* the gas-phase dissociative ionization e⁻ + MnI(CO)4 → Mn(CO)4⁺ + I + 2 e⁻: PBE0-D3(BJ)//ωB97X-D3(BJ) (remark: not checked against measurements; a ground state's spin is unsure) thermochemical threshold energy at 0 K 9.79 eV
* the gas-phase dissociative ionization e⁻ + POF → PO + F⁺ + 2 e⁻: PBE0-D3(BJ)//ωB97X-D3(BJ) (remark: not checked against measurements) thermochemical threshold energy at 0 K 22.91 eV
* the gas-phase ion-pair formation e⁻ + CoHCl → CoH⁺ + Cl⁻ + e⁻: PBE0-D3(BJ)//ωB97X-D3(BJ) (remark: not checked against measurements) thermochemical threshold energy at 0 K 8.47 eV
* reaction MoH(CO)2(g) + e⁻ → Mo(CO)2(g) + H⁻(g): r2SCAN-D4//ωB97X-D3(BJ) (remark: not checked against measurements; a ground state's spin is unsure) thermochemical threshold energy at 0 K 2.10 eV
* reaction CoCl2Br(g) + e⁻ → CoClBr(g) + Cl⁻(g): CCSD(T)//ωB97X-D3(BJ) (remark: not checked against measurements; some of this molecule's thresholds have a large triples correction) thermochemical threshold energy at 0 K -1.66 eV
* the gas-phase dissociative electron attachment e⁻ + GeF2(OH) → GeF(OH)⁻ + F: CCSD(T)//ωB97X-D3(BJ) (remark: not checked against measurements) thermochemical threshold energy at 0 K 2.59 eV
* gas-phase dissociative electron attachment e⁻ + TeHEt → TeH⁻ + C2H5: CCSD(T)//ωB97X-D3(BJ) (remark: not checked against measurements) thermochemical threshold energy at 0 K 0.12 eV
* the gas-phase dissociative electron attachment e⁻ + ReO3(OMe) → ReO3 + OCH3⁻: r2SCAN-D4//ωB97X-D3(BJ) (remark: not checked against measurements) thermochemical threshold energy at 0 K 2.84 eV
* gas-phase ion-pair formation e⁻ + Ru(CO)3(NCMe) → Ru(CO)2(NCMe)⁻ + CO⁺ + e⁻, NCMe: acetonitrile: B2GP-PLYP-D3(BJ)//ωB97X-D3(BJ) (remark: not checked against measurements) thermochemical threshold energy at 0 K 14.83 eV
* OH⁺ + MoCl2 + 2e⁻ fragmentation channel of gas-phase MoCl2(OH) under electron impact: CCSD(T)//ωB97X-D3(BJ) (remark: not checked against measurements) thermochemical threshold energy at 0 K 17.23 eV
* the gas-phase ion-pair formation e⁻ + SiCl2(NiPr2) → SiCl2⁻ + NiPr2⁺ (rearranged) + e⁻: r2SCAN-D4//ωB97X-D3(BJ) (remark: not checked against measurements) thermochemical threshold energy at 0 K 6.14 eV
* gas-phase dissociative electron attachment e⁻ + B(allyl)Me2 → BMe2 + allyl⁻: r2SCAN-D4//ωB97X-D3(BJ) (remark: not checked against measurements) thermochemical threshold energy at 0 K 2.98 eV
* electron-attachment-induced ligand dissociation of gaseous BCl3(thf) into BCl3⁻ and THF, thf: tetrahydrofuran: PBE0-D3(BJ)//ωB97X-D3(BJ) (remark: not checked against measurements) thermochemical threshold energy at 0 K 0.12 eV
* the gas-phase dissociative electron attachment e⁻ + Rh(C5Me5)(C2H4) → Rh(C2H4)⁻ + C5Me5: ωB97M-V//ωB97X-D3(BJ) (remark: not checked against measurements; spin-contaminated) thermochemical threshold energy at 0 K 2.84 eV
* the gas-phase dissociative ionization e⁻ + Hf(tBu)(OMe)3 → Hf(tBu)(OMe)2 + OCH3⁺ (rearranged) + 2 e⁻: r2SCAN-D4//ωB97X-D3(BJ) (remark: not checked against measurements) thermochemical threshold energy at 0 K 12.55 eV
* gas-phase dissociative electron attachment e⁻ + SiHMe3 → SiMe3 + H⁻: PBE0-D3(BJ)//ωB97X-D3(BJ) (remark: not checked against measurements) thermochemical threshold energy at 0 K 3.21 eV
* formation of the HfH2F⁺/F⁻ ion pair in electron collisions with free HfH2F2 molecules: CCSD(T)//ωB97X-D3(BJ) (remark: not checked against measurements) thermochemical threshold energy at 0 K 11.37 eV
* the gas-phase dissociative electron attachment e⁻ + TaCl5(NHMe2) → TaCl5⁻ + HNMe2: ωB97M-V//ωB97X-D3(BJ) (remark: not checked against measurements) thermochemical threshold energy at 0 K -1.37 eV
* dissociative electron capture by gaseous IO2 to give IO⁻ and atomic oxygen: r2SCAN-D4//ωB97X-D3(BJ) (remark: not checked against measurements) thermochemical threshold energy at 0 K 0.49 eV
* the gas-phase dissociative electron attachment e⁻ + Pd(CO)4 → Pd(CO)3⁻ + CO: B2GP-PLYP-D3(BJ)//ωB97X-D3(BJ) (remark: not checked against measurements) thermochemical threshold energy at 0 K -0.32 eV
* gas-phase dissociative ionization e⁻ + Si(NEt2) → Si + NEt2⁺ (rearranged) + 2 e⁻: r2SCAN-D4//ωB97X-D3(BJ) (remark: not checked against measurements) thermochemical threshold energy at 0 K 9.00 eV
* appearance of O⁺ from gaseous MnOBr2 under electron impact (co-products: MnBr2 + 2 e⁻): PBE0-D3(BJ)//ωB97X-D3(BJ) (remark: not checked against measurements; the double hybrid and the other functionals disagree) thermochemical threshold energy at 0 K 16.12 eV
* gas-phase ion-pair formation e⁻ + Ru(MeCp)(NH2) → Ru(NH2)⁺ + MeCp⁻ + e⁻: ωB97M-V//ωB97X-D3(BJ) (remark: not checked against measurements) thermochemical threshold energy at 0 K 10.08 eV
* SnF2⁺ + H + 2e⁻ channel in electron ionization of gaseous SnHF2: B2GP-PLYP-D3(BJ)//ωB97X-D3(BJ) (remark: not checked against measurements) thermochemical threshold energy at 0 K 11.81 eV